Calculated properties

Formula, Case, Method, Remark, in-plane surface stress τ in the direction of the 7.55 Å cell vector (positive in tension) [N/m], in-plane surface stress normal to the 7.55 Å lattice vector (positive = tensile) [N/m], Shear surface stress along the 7.55 Å cell edge (absolute value) [N/m]
a free-standing (100) film of 8 cation layers cut from anatase (I41/amd) TiO2, "2×1 cell, with 2 × (O replaced by 2 Cl) on each face per 72 Å² cell", r²SCAN+rVV10, not checked against measurements, 1.81, 1.35, 0.00